DFT results

According to GGA-PBEsol, a (111)-oriented fluorite protactinium dioxide surface (12.5 Å film) has a γ_surf of 1.07 J m⁻².